Simulation summary

Compound  Space group  Method  Daylight through a 10 nm film [%]
LaOSb  No. 139  DFT (r2SCAN)  56
As₂Ba₂Bi  No. 71  r2SCAN+rVV10  37
LaOTeS2  P4/nmm  DFT (r2SCAN)  54
AgTe  No. 12  r2SCAN+rVV10  52
AgI2Br4  P1  r2SCAN+rVV10  73
Sm₂Te₅  No. 63  r2SCAN+rVV10  59
GeNPtSr₂  No. 11  DFT (r2SCAN)  64
As₂BaCu  No. 42  DFT (r2SCAN)  51
CdF₆I₂Pa  No. 65  r2SCAN+rVV10  86
AuHfN  No. 139  DFT (r2SCAN)  45
Sc4PbC2Bi  P-6m2  DFT (r2SCAN)  29
Se₅Ta  No. 63  r2SCAN+rVV10  50
Ca3Rh2Zn  R-3c  DFT (r2SCAN)  34
AgNPtSr₂  No. 123  DFT (r2SCAN)  45
AsSY  No. 129  DFT (r2SCAN)  57
Sr2PdH6  I4/mmm  DFT (r2SCAN)  77
Sr2ZnSnN  P21/m  r2SCAN+rVV10  42
O₄PSn₂  No. 5  r2SCAN+rVV10  77
Ge₄Pt₄Sr₃  No. 71  DFT (r2SCAN)  41
PdSrZn  No. 194  DFT (r2SCAN)  36
Li4RhH4  I4/m  DFT (r2SCAN)  82
Ca2MgN  R-3m  DFT (r2SCAN)  59
Pt2ZnIn2  Immm  DFT (r2SCAN)  38
CaPd₂SrZn₂  No. 164  DFT (r2SCAN)  34